Calculated properties

formula & space group & case & method & remark & result \\
\hline
CoC$_{2}$N$_{2}$S$_{2}$ & C2/m, #12 & P = 2 GPa & r²SCAN+rVV10 & - & min. optical phonon freq. at Γ (imag. as negative) 154.5 cm⁻¹ \\
CaMgFe$_{4}$O$_{6}$ & C2/m, #12 & - & HSE06 & doubtful: the cell is unstable against strain in DFT & G$_{VRH}$ 59.43 GPa; isotropic Young's modulus in the Voigt–Reuss–Hill (VRH) scheme 158.0 GPa; polycrystalline Poisson's ratio ν (Hill average) 0.329; longitudinal wave velocity of the polycrystalline aggregate 6.816 km s⁻¹; aggregate shear-wave velocity V$_{S}$ 3.440 km s⁻¹; Debye temperature Θ$_{D}$ from the average sound velocity 523.1 K \\
CaMgAgY & F$\bar{4}$3m, #216 & uniaxial strain ε = +3.6% along [110] & MS2 & - & DOS within ~0.2 eV of E$_{F}$ 0.782 states/eV per atom; ⟨v$_{F}$⟩ 4.218 10⁵ m/s \\
LiCd$_{2}$GaS$_{4}$ & I$\bar{4}$2m, #121 & - & LDA & - & mean atomic volume 21.5 Å³/atom \\
AgCu$_{2}$SbTe$_{4}$ & I$\bar{4}$2m, #121 & - & r2SCAN & - & mean atomic volume 29.5 Å³/atom \\
Ba$_{2}$LaZrO$_{6}$ & C2/m, #12 & P = 4 GPa & r2SCAN & - & maximum distance from Zr to its first-shell neighbors 2.091 Å; (V − V$_{0}$)/V$_{0}$ -3.398 % \\
LaNi$_{2}$Si$_{2}$ & I4/mmm, #139 & - & r2SCAN & - & DOS within ~0.4 eV of E$_{F}$ 0.763 states/eV per atom; highest Γ-point phonon frequency of the simulation cell 336.2 cm⁻¹ \\
SrAcInO$_{4}$ & I4mm, #107 & - & LDA & - & calculated minimum direct band gap 3.293 eV \\